First-principles data

PET-OMAD-S (machine-learned potential) predicts that Na(Ta) in TaPd₂ (Immm) (substitution level 1/9) has an energy of substitution of 2.3 eV. vdW-DF2 gives Pd(Sn) in Au₂AgIn₂Sn (P-4m2) (substitution level 1/4) an electronic DOS in a window of about ±0.4 eV centered on the Fermi energy of 0.388 states/eV per atom. r2SCAN meta-GGA gives ScHfPt₆ (P4/mmm) a cell parameter a of 3.997 Å, a c lattice constant of 7.970 Å, a ρ_calc of 18.18 g/cm3, a mean nearest-neighbour distance of 2.817 Å and an average distance from Pt to its 12 nearest neighbors of 2.823 Å. PET-MAD-S 1.6 (machine-learned potential) gives La₄SbTe₂Se (P2/m) an atomic volume of 33 A^3/atom.